Simulation summary

Task: estimate the PBEsol on HSE06 geometries result for the (Si_Al + Ti_Al) complex in wurtzite aluminum nitride (charge 0, spin 1, about C1 symmetry, nucleus: Al with 4 N at 1.83 to 1.97 Å, 3.14 Å from the atom with the most spin) (remark: the isotropic part lacks core polarization).
Answer: ²⁷Al isotropic hyperfine coupling constant 7.04 MHz and ²⁷Al anisotropic hyperfine constant b (A∥ = a + 2b) 0.57 MHz

Q: What does HSE06 give for the (Mg_Al + N_O) complex in α-alumina (space group R-3c, #167) (charge 0, spin 1, about C1 symmetry, nucleus: Al with 5 O at 1.80 to 1.94 Å and 1 N at 2.25 Å, 2.25 Å from the atom with the most spin) (remark: the isotropic part lacks core polarization)?
A: The ²⁷Al isotropic hyperfine coupling constant is -10.6 MHz and the ²⁷Al anisotropic hyperfine constant b (A∥ = a + 2b) is 2.21 MHz.

Task: estimate the DD-PBE0 on HSE06 geometries result for Al on Zr's site next to Ti on Hf's site in HfZrO4 (space group Pc) (polar orthorhombic phase, Hf and Zr in alternate (001) planes, charge -2, spin 1/2, about C1 symmetry, nucleus: Al with 6 O at 1.91 to 2.12 Å, part of the defect, 4.11 Å from the atom with the most spin) (remark: the isotropic part lacks core polarization).
Answer: ²⁷Al isotropic hyperfine coupling constant 0.30 MHz and ²⁷Al anisotropic hyperfine constant b (A∥ = a + 2b) 0.30 MHz